Calculated properties

Pd8Ni3Pt (P1); DFT-PBEsol; mean distance from Pt to its 11 nearest neighbours 2.648 Å